DFT results

Within r²SCAN, La6PdPt3Ge4 (C2) is found to have an avg. distance from Pd to its 5 NNs of 2.755 Å and an avg. distance from Pt to its 5 NNs of 2.748 Å.